Computed values

a 4-atom Ni cluster on θ-TaN(0001), with a full layer of NH in the places of the next N, unreacted with the surface / GGA-PBEsol (remark: the same calculation in r2SCAN+rVV10 missed its lab check; a lower flat form between the capping groups may have been missed; rests on an intact structure that is metastable against reacting with the surface; the flat form may be barely stable, or a saddle; an idealized termination) / energy of the heaped or upright form less the flat-lying form -4.21 eV
supported Bi_2 cluster on Ru(0001) with a quarter-monolayer (2×2) adlayer of hcp-site O, adsorbed without reacting with the surface / GGA-PBEsol (remark: the same calculation in r2SCAN+rVV10 missed its lab check) / energy of the heaped or upright form less the flat-lying form 3.21 eV
Bi2 cluster adsorbed on monolayer WSe₂, adsorbed without reacting with the surface / r2SCAN+rVV10 (remark: this method missed its lab check) / energy of the heaped or upright form less the flat-lying form 0.11 eV
3-atom Ir cluster on TiN(111) terminated by a complete O layer at the positions of the next N layer, adsorbed without reacting with the surface / r2SCAN+rVV10 (remark: this method missed its lab check; rests on an intact structure that is metastable against reacting with the surface; the flat form may be barely stable, or a saddle; an idealized termination) / energy of the heaped or upright form less the flat-lying form -0.45 eV
Ni2 cluster on freestanding monolayer MoS₂ with one in 16 top S atoms missing, adsorbed without reacting with the surface / HSE06+D3(BJ)//r2SCAN+rVV10 (remark: the same calculation in r2SCAN+rVV10 missed its lab check; only one of the forms has an atom in the vacancy) / energy of the heaped or upright form less the flat-lying form 2.04 eV